Simulation summary

| Compound | Space group | System | Theory | Remark | ΔHf [eV/atom] | lab value |
|---|---|---|---|---|---|---|
| BiSb₃Te₆ | R3m | - | DFT (LDA) | - | -0.14 | - |
| NbNH | Pmn2₁ | - | DFT-PBEsol | - | -0.61 | - |
| YInAl₂N₄ | P2/m | - | DFT-PBE | doubtful: it includes the strain energy of another functional's geometry | -0.82 | - |
| NbCu | R3̄m | - | DFT-PBE | - | 0.25 | - |
| In5Al3P8 | R3m | R3m order with 25% unlike pairs | SevenNet-0 (machine-learned potential) | - | -0.35 | - |
| HfTiGe₂ | Pmma | - | DFT-PBE | doubtful: it includes the strain energy of another functional's geometry | -0.43 | - |
| CdZnSSe | R3m | - | DFT-r2SCAN | doubtful: it includes the strain energy of another functional's geometry | -0.78 | - |
| Ni₂OS | R3̄m | - | DFT-PBEsol | doubtful: it includes the strain energy of another functional's geometry | -0.39 | - |
| SnGeSi₂O₈ | C2 | - | MACE-MPA-0+D3(BJ) (machine-learned potential) | - | -2.32 | - |
| WTiSe₂Te₂ | P3m1 | - | optB88-vdW | - | -0.52 | - |
| SnGeO₄ | P2₁/c | - | DFT (LDA) | doubtful: it includes the strain energy of another functional's geometry | -1.98 | - |
| Fe₂Co₂Pt | I4mm | - | DFT (LDA) | doubtful | 0.00 | - |
| GaB3N3P | P3m1 | - | r2SCAN+rVV10 | doubtful: it includes the strain energy of another functional's geometry | 0.04 | - |
| ZnCu₂SnO₄ | P4mm | - | rev-vdW-DF2 | - | -0.92 | - |
| PbCdS2 | P-6m2 | - | r2SCAN+rVV10 | - | -0.45 | - |
| ReSSe | R3m | - | rev-vdW-DF2 | - | -0.26 | - |
| Fe₂PtNi | Pmmm | - | SevenNet-l3i5 (machine-learned potential) | doubtful: it relaxed to a cell whose proportions differ from the given one's by over 8% | -0.20 | - |
| RbNaSeO₄ | P3̄m1 | - | optB88-vdW | doubtful: it includes the strain energy of another functional's geometry | -1.51 | - |
| scandium niobate | P4̄m2 | - | WC | doubtful: it includes the strain energy of another functional's geometry | -3.04 | - |
| ScGaAl2N4 | P-42m | - | DFT (LDA) | - | -1.51 | - |
| Mg₃Zn₅O₈ | Pm | - | DFT (LDA) | - | -2.20 | - |
| Mn₂FeCoNi₁₂ | Pmmm | - | PET-OMat-S (machine-learned potential) | - | -0.08 | - |
| CoNi₂Si₆ | P3̄m1 | - | DFT-PBEsol | - | -0.52 | - |
| zinc metastannate | R3m | - | SCAN | doubtful: it includes the strain energy of another functional's geometry | -1.58 | - |
| Cu2PbGeSe4 | I-4 | - | DFT-PBE | - | -0.23 | - |
| Ga₂BAs₃ | P3m1 | - | DFT-r2SCAN | - | -0.15 | - |
| titanium monosilicide | Cmmm | - | DFT (LDA) | - | -0.62 | TiSi (Pnma): formation enthalpy -164.6 kJ/mol (298 K) |
| Ag₂SeP | R3̄m | - | DFT-PBE | - | 0.21 | - |
| AgMgN | P63/mmc | - | DFT-PBEsol | - | 0.23 | - |
| InGaN₂ | P3m1 | - | PET-OMat-S (machine-learned potential) | - | -0.17 | - |
| NaSr₂O₆Cl | Fm3̄m | - | DFT-PBEsol | doubtful | -1.42 | - |
| rutile-type zirconia | - | - | rVV10 | doubtful: it includes the strain energy of another functional's geometry | -3.63 | ZrO2 (monoclinic, P21/c): formation enthalpy -1100.6 kJ/mol (298 K) |